Computed values

tetragonal MoZrN (space group P4/nmm, tetragonal)
functional: HSE
computed electronic band gap: 0.00 eV

cubic MgBaGe (space group P2_13, cubic), (110) surface plane, 10.2 Å slab
functional: HSE
electron affinity (EA): 2.05 eV

Cu3VSe2S2 (space group Cmm2)
functional: MACE-MPA-0+D3(BJ) (machine-learned potential)
heat of formation: -0.51 eV per atom

trigonal magnesium orthosilicate (Mg2SiO4) (space group P-3m1, trigonal), Si-site Sb, sublattice concentration 1/6
functional: r²SCAN
lattice parameter a: 5.963 Å
lattice parameter c: 4.885 Å
mean dopant–neighbour distance over the 4 closest atoms: 1.990 Å
ΔV/V (per-atom volumes): 3.074 %

SrNiGe2 (space group Cmmm), (100) surface, 4.1 Å film
functional: HSE
remark: doubtful: it includes the strain energy of another functional's geometry
surface energy γ: 0.89 J/m²

orthorhombic Ga3AlPt2Rh4Ir2Mn4 (space group Fmm2, orthorhombic)
functional: GGA-PBEsol
mean separation ⟨d⟩ between gallium and its 14 closest neighbors: 2.781 Å

rhombohedral PbZrCaSrO6 (space group R3, rhombohedral)
functional: SevenNet-l3i5 (machine-learned potential)
Debye temperature derived from elastic moduli: 413.0 K

ZnGaNO (space group Pca21), Ge substituting for Ga, 1 in 8
functional: r2SCAN+rVV10
remark: doubtful
substitution energy E_sub: 1.70 eV

cubic Co2NbMg (space group Fm-3m, cubic), (110) surface plane, 10.6 Å slab
functional: HSE
average DOS within approximately ±0.2 eV of the Fermi level: 0.446 states/eV per atom
spin polarisation in the vicinity of the Fermi level: 7.16 %
largest atomic spin magnetic moment: 1.742 μB

monoclinic Ga3Al2N3As2 (space group C2, monoclinic)
functional: r²SCAN
CBM effective mass: 0.15 m_0

tetragonal SnPt7Sb2 (space group I4/mmm, tetragonal), (100) surface plane, 4.0 Å slab
functional: PET-OMat-S (machine-learned potential)
surface energy γ: 1.14 J/m²

monoclinic HgCu2GeSe2Te2 (space group C2, monoclinic), Te-site I, sublattice concentration 1/8
functional: r²SCAN
substitution energy E_sub: 0.46 eV

Cu2ZnSiSe4 (space group I-42m), In substituting for Zn, 1 in 4
functional: WC
remark: doubtful
net spin magnetic moment per cell: 0.200 μB
largest atomic spin magnetic moment: 0.030 μB

Mg2PdBi (space group P4/mmm)
functional: MS-PBEl
average DOS within approximately ±0.2 eV of the Fermi level: 0.385 states/eV per atom

Mg2Rh4SnGe (space group P4/mmm), neutral Ge-on-Mg antisite (14-fold site), 32-atom cell, from the pure elements
functional: HSE
remark: doubtful: it includes the strain energy of another functional's geometry
defect formation energy: 1.68 eV

trigonal potassium hexafluorotechnetate(IV) (K2TcF6) (space group P-3, trigonal), K-site Ba, sublattice concentration 1/6
functional: GGA-PBEsol
remark: doubtful: the average over energy may be far from the value at the Fermi level itself, and can even change the other way
average DOS within approximately ±0.4 eV of the Fermi level: 0.919 states/eV per atom

tetragonal AlNiRuNb (space group I-4m2, tetragonal), (100) surface plane, 8.0 Å slab
functional: r²SCAN
WF: 4.37 eV

trigonal In6Pd2Rh (space group P-3m1, trigonal), (10-10) surface plane, 7.8 Å slab
functional: HSE
remark: doubtful
average DOS within approximately ±0.2 eV of the Fermi level: 0.396 states/eV per atom

antifluorite magnesium silicide, Mg-site Pd, sublattice concentration 1/32
functional: GGA-PBEsol
substitution energy E_sub: 0.25 eV

trigonal OsNaKCl6 (space group P312, trigonal), Na-site Zn, sublattice concentration 1/6
functional: r²SCAN
net spin magnetic moment per cell: 11 μB
largest atomic spin magnetic moment: 1.335 μB

orthorhombic BeCsF3 (space group P2_12_12_1, orthorhombic), (001) surface plane, 12.9 Å slab
functional: r2SCAN-L
ionization potential: 7.07 eV

tetragonal bismuth oxyselenide (Bi2O2Se) (space group I4/mmm, tetragonal), Se-site Te, sublattice concentration 1/5
functional: HSE
computed widest band gap in the vicinity of the Fermi level: 0.954 eV
computed energy separation between the highest filled and lowest empty states: 0.954 eV

monoclinic KCsAs2F8 (space group C2, monoclinic)
functional: GGA-PBEsol
CBM effective mass: 1.77 m_0

BaNbRhO6 (space group P312), (11-20) surface, 5.3 Å film
functional: LDA
largest atomic spin magnetic moment: 0.000 μB